Simulation summary

| Crystal | System | Functional | Remark | Result |
|---|---|---|---|---|
| bare amorphous HfO2 | tricarbonyl(2,3-dimethylbutadiene)ruthenium adsorbed, 1.19 nm² cell | rev-vdW-DF2//r²SCAN+rVV10 | this method missed its lab check on desorption; one patch of a glass that a learned potential made | non-dissociative adsorption energy (negative if bound) -1.02 eV |
| bare W(110) | reaction Mo(NMe2)4 → Mo(NMe2)3* + NMe2* (Mo(NMe2)4 = tetrakis(dimethylamido)molybdenum) at a full inhibitor layer of butanethiol (bound by BuSH → C4H9S* + ½ H2; 6.1 per nm²), 1.48 nm² cell, gas at 10 Pa | transition-state theory on r²SCAN+rVV10 | not checked against measurements; a surface atom is drawn up, over an unknown barrier; from a constrained structure, not a true saddle; with estimated vibrations | log₁₀ of the Arrhenius prefactor for the surface reaction starting from the adsorbed state, in s⁻¹, at 250 °C 8.6; log10[k(250 °C)/s⁻¹] for the adsorbed precursor state reacting -76.1 |
| amorphous SiO₂ with 4.1×10¹⁴ OH/cm² | reaction O-[C3H9Si]* + Cu(hfac)2 → O-Cu(hfac)* + [C3H9Si]hfac (Cu(hfac)2 = bis(hexafluoroacetylacetonato)copper) at a full inhibitor layer of (dimethylamino)trimethylsilane (bound by SiMe3(NMe2) + H* → SiC3H9* + C2H7N; 2.8 per nm²), in-plane cell area 1.45 nm², pressure of the gas 10 Pa | transition-state theory on HSE06-D3(BJ)//r²SCAN+rVV10 | not checked against measurements; crowded by its periodic images; one patch of a glass that a learned potential made; the slab has a lower form; with estimated vibrations | log10[k(250 °C)/s⁻¹] for the adsorbed precursor state reacting -14.8 |
| clean Cu(111) | reaction [C6H6N]* + Ir(MeCp)(chd) → MeCp* + [C6H6N]Ir(chd) (Ir(MeCp)(chd) = (1,3-cyclohexadiene)(methylcyclopentadienyl)iridium) at a full inhibitor layer of aniline (bound by aniline → C6H6N* + ½ H2; 5.4 per nm²), less one molecule per cell,, 1.48 nm² surface unit cell | r²SCAN+rVV10 | not checked against measurements | ΔE, separated reactants → adsorbed products 1.09 eV; reaction energy between isolated reactants and isolated products 2.39 eV |
| hydroxylated m-ZrO₂(1̄11) with 4.5 bridging OH/nm² | reaction O-H* + HfCp2Cl2 → O-Hf(C5H5)Cl2* + CpH (HfCp2Cl2 = dichlorobis(cyclopentadienyl)hafnium), in-plane cell area 1.33 nm², pressure of the gas 10 Pa | transition-state theory on ωB97M-V//r²SCAN+rVV10 | r2SCAN+rVV10 missed its lab check on sticking probabilities; a higher saddle may lie on the way; a lower path may exist; includes a rearrangement of the surface; other bonds change too | Arrhenius activation energy of the reaction from the adsorbed state at 250 °C 1.26 eV; log10[k(250 °C)/s⁻¹] for the adsorbed precursor state reacting 1.5 |
| Si(100)-(2×1), with one NH2 and one H on each dimer, and every NH2 on the same side of the row | reaction N-H* + Ru(tmm)(CO)3 → N-Ru(CO)3(tmm·H)* (Ru(tmm)(CO)3 = tricarbonyl(trimethylenemethane)ruthenium), 1.18 nm² cell, gas at 10 Pa | transition-state theory on optB88-vdW//r²SCAN+rVV10 | r2SCAN+rVV10 missed its lab check on sticking probabilities; the product can fall back, so it assumes a further step that takes 1 s; the saddle may be that of another motion; with estimated vibrations | common logarithm of the net per-site reaction rate in s⁻¹ at 150 °C, competition from other reactions ignored -12.7; common logarithm of the net per-site reaction rate in s⁻¹ at 250 °C, competition from other reactions ignored -13.0; common logarithm of the net per-site reaction rate in s⁻¹ at 350 °C, competition from other reactions ignored -13.2; common logarithm of the net per-site reaction rate in s⁻¹ at 450 °C, competition from other reactions ignored -13.4 |
| clean (100)-oriented TiN surface | reaction C2H5O* → C2H4 + O* + H* at a full inhibitor layer of ethanol (bound by EtOH → C2H5O* + ½ H2; 6.7 per nm²), 1.78 nm² surface unit cell | transition-state theory on rev-vdW-DF2//r²SCAN+rVV10 | r2SCAN+rVV10 missed its lab check on layers' densities and losses; with estimated vibrations | Arrhenius Ea,fwd at 250 °C 2.07 eV; 250 °C rate constant in the forward direction, as log10(k/s⁻¹) -7.1; log10 kr (reverse reaction, kr in s⁻¹) at 250 °C 8.6 |
| amorphous Al₂O₃ with 7.2×10¹⁴ OH/cm² | reaction [C8H17O3P]H* + MoO2Cl2 → [C8H17O3P]MoO2Cl* + HCl at a full inhibitor layer of octylphosphonic acid (bound by OctPO3H2 → OctPO3H2*; 4.5 per nm²), in-plane cell area 1.11 nm², pressure of the gas 10 Pa | transition-state theory on HSE06-D3(BJ)//r²SCAN+rVV10 | not checked against measurements; from a constrained structure, not a true saddle; one patch of a glass that a learned potential made; the constraint may raise the top; the products lie above the transition state; the reference layer relaxed to a lower form; the slab has a lower form; with estimated vibrations | Arrhenius activation energy of the reaction from the adsorbed state at 400 °C 1.41 eV; log10[k(400 °C)/s⁻¹] for the adsorbed precursor state reacting 1.8; log10 of the reaction probability per surface collision at 400 °C -12.0 |
| bare β-Mo2N(001) | tetrakis(dimethylamido)hafnium adsorbed, 1.44 nm² surface unit cell | optB88-vdW//r²SCAN+rVV10 | not checked against measurements; its electronic state is in doubt; r2SCAN+rVV10's magnetism here may be an artefact; the slab has a lower form | non-dissociative adsorption energy (negative if bound) -3.63 eV |
| uncovered cubic TaN(100) in a distorted form | reaction hexyne → C6H9* + H* (by C-H scission, with the H going to the surface's N; hexyne = 3-hexyne), in-plane cell area 1.54 nm², pressure of the gas 10 Pa | transition-state theory on optB88-vdW//r²SCAN+rVV10 | r2SCAN+rVV10 missed its lab check on sticking probabilities; a structure isn't fully relaxed; its electronic state is in doubt; other bonds change too; the ideal slab's distortion is peculiar to this cell; the product can fall back, so it assumes a further step that takes 1 s; with estimated vibrations | common logarithm of the net per-site reaction rate in s⁻¹ at 150 °C, competition from other reactions ignored -4.9; common logarithm of the net per-site reaction rate in s⁻¹ at 250 °C, competition from other reactions ignored -2.9; common logarithm of the net per-site reaction rate in s⁻¹ at 350 °C, competition from other reactions ignored -2.7; common logarithm of the net per-site reaction rate in s⁻¹ at 450 °C, competition from other reactions ignored -2.5 |
| amorphous Si3N4 with 4.3 NH2 and 4.3 NH per nm², carrying the product of N-H* + CoCp2 → N-Co(C5H5)* + CpH | reaction Co(C5H5)* + H2 → CoH(C5H5)* + H* (with that H on an atom that held the fragment), 1.16 nm² surface unit cell | HSE06-D3(BJ)//r²SCAN+rVV10 | not checked against measurements; its edge-sharing tetrahedra may be unusually reactive; one patch of a glass that a learned potential made; the precursor's own reaction is doubtful; the reference surface relaxed to a lower form; the slab has a lower form | ETS relative to the separated reactants 0.35 eV; energy change from isolated reactants to adsorbed products, surface annealed -0.73 eV |
| clean Ru(0001) | reaction Ru(tmm)(CO)3 → Ru(tmm)(CO)2* + CO* (Ru(tmm)(CO)3 = tricarbonyl(trimethylenemethane)ruthenium) at a full inhibitor layer of imidazole (bound by imidazole → C3H3N2* + ½ H2; 4.4 per nm²), less one molecule per cell,, in-plane cell area 1.57 nm², pressure of the gas 10 Pa | transition-state theory on rev-vdW-DF2//r²SCAN+rVV10 | not checked against measurements; from a constrained structure, not a true saddle; the inhibitors move aside, over an unknown barrier; the product can fall back, so it assumes a further step that takes 1 s; the top may be a constrained point on the way into the layer; with estimated vibrations | common logarithm of the net per-site reaction rate in s⁻¹ at 150 °C, competition from other reactions ignored -11.1; common logarithm of the net per-site reaction rate in s⁻¹ at 250 °C, competition from other reactions ignored -11.7; common logarithm of the net per-site reaction rate in s⁻¹ at 350 °C, competition from other reactions ignored -12.1 |